Simulation summary

| compound | case | functional | remark | result |
|---|---|---|---|---|
| a-Si13Ga5Se59Te23 | - | a learned potential | - | density 4.240 g/cc; atomic number density 30.740 atoms/nm³; mean number of nearest neighbours per atom 2.405 |
| a-Si0.53Mg0.47O0.642N0.592 | - | r2SCAN with HSE06's shift | a learned potential made the glass | computed Tauc band gap 4.709 eV; index of refraction (n) for 633 nm light 1.802 |
| a-Al0.75La0.25O1.265N0.156 | - | r²SCAN | a learned potential made the glass | static dielectric constant 13.018 |
| amorphous In56Al24Si20 oxide | - | r2SCAN with HSE06's shift | a learned potential made the glass | index of refraction (n) for 633 nm light 1.874 |
| amorphous Sn67Ga17Hf16 oxide | - | r2SCAN with HSE06's shift | a learned potential made the glass | computed Tauc band gap 2.717 eV; index of refraction (n) for 633 nm light 2.053 |
| amorphous Nb25Ni25Ti25Zr25 alloy | - | r²SCAN | a learned potential made the glass | harmonic specific heat at 500 K 0.336 J/g·K; harmonic specific heat at 600 K 0.338 J/g·K |
| amorphous Si69N24H7 at 2.191 g/cm³ | - | r2SCAN with HSE06's shift | a learned potential made the glass; this method failed a lab check: refractive index | index of refraction (n) for 633 nm light 3.395 |
| a-Ti33.33O66.67 | S_O, site average | HSE | this method missed its lab check; a learned potential made the glass | unrelaxed charge transition level from E_VBM, +1 → +2 in the +1 geometry 1.27 eV; vertical trap depth below the conduction band edge for q = +1 → +2 2.96 eV; unrelaxed charge transition level from E_VBM, +1 → 0 in the +1 geometry 3.08 eV; vertical trap depth below the conduction band edge for q = +1 → 0 1.16 eV; unrelaxed charge transition level from E_VBM, 0 → +1 in the 0 geometry 0.85 eV; vertical trap depth below the conduction band edge for q = 0 → +1 3.39 eV |